r2SCAN+rVV10 run on pristine amorphous HfO2, reaction [C6H7N]* + HfCl4 → [C6H7N]·HfCl4* at a full inhibitor layer of aniline (bound by aniline → C6H6N* + H*; 1.7 per nm²), 1.19 nm² cell (remark: an unconfirmed saddle; one patch of a glass that a learned potential made) finished: shorter reacting Hf-N distance at the transition state = 2.59 Å, transition-state Hf-N distance of the reacting pairs, longer of the two = 3.20 Å